First-principles data

PBEsol predicts that a neutral iridium-on-indium antisite defect (7-fold site) in Ir$_3$In$_7$ (#229) (supercell size: 40 atoms, chemical potential limit: Ir-rich) (remark: doubtful) has an E$_f$ of 1.05 eV. HSE06 predicts that a neutral silicon-on-niobium antisite defect in NbSi$_4$C$_5$ (#119) (50-site supercell, all Δμ = 0 relative to the elemental phases) (remark: doubtful: it includes the strain energy of another functional's geometry) has an E$_f$ of -1.85 eV. SevenNet-0 (machine-learned potential) predicts that a neutral lithium interstitial defect in stillwellite-type PbBPO$_5$ (24-site supercell, all Δμ = 0 relative to the elemental phases) has an E$_f$ of -0.84 eV. r2SCAN gives a neutral W vacancy in NbWIr2 (Pmmm) (32-atom cell, from the pure elements) an E$_f$ of 2.80 eV. SCAN gives a neutral phosphorus-on-cadmium antisite defect in Li$_4$CdP$_2$ (#166) (28-site supercell, all Δμ = 0 relative to the elemental phases) (remark: doubtful: it includes the strain energy of another functional's geometry) an E$_f$ of 0.48 eV. PET-OMat-S (machine-learned potential) predicts that a neutral iron-on-sulfur antisite defect in FeNi$_2$S$_4$ (#141) (28-site supercell, all Δμ = 0 relative to the elemental phases) has an E$_f$ of 2.70 eV. SOGGA gives a neutral cadmium-site vacancy in CdHg$_2$ZnTe$_4$ (#111) (32-site supercell, all Δμ = 0 relative to the elemental phases) (remark: doubtful: it includes the strain energy of another functional's geometry) an E$_f$ of 2.07 eV. HSE06 gives a neutral boron-site vacancy in LaRuCoB$_2$ (#119) (25-site supercell, all Δμ = 0 relative to the elemental phases) (remark: doubtful: it includes the strain energy of another functional's geometry) an E$_f$ of 3.07 eV. r2SCAN predicts that a neutral molybdenum-site vacancy (site 1 of 2) in Mo$_3$VTe$_8$ (#187) (36-site supercell, all Δμ = 0 relative to the elemental phases) (remark: doubtful: it includes the strain energy of another functional's geometry) has an E$_f$ of 3.80 eV. PBEsol gives a neutral cadmium-site vacancy (site 4 of 4) in MgCd$_2$ZnO$_4$ (#8) (32-site supercell, all Δμ = 0 relative to the elemental phases) an E$_f$ of 4.95 eV. PET-MAD-S 1.6 (machine-learned potential) gives a neutral silver-site vacancy in Cs$_4$Ag$_2$PBi (#38) (32-site supercell, all Δμ = 0 relative to the elemental phases) an E$_f$ of 1.05 eV. LDA predicts that a neutral aluminum-site vacancy (next to 1 N) in Ga$_4$Al$_3$N$_3$P$_4$ (#8) (42-site supercell, all Δμ = 0 relative to the elemental phases) (remark: doubtful: it includes the strain energy of another functional's geometry) has an E$_f$ of 3.59 eV.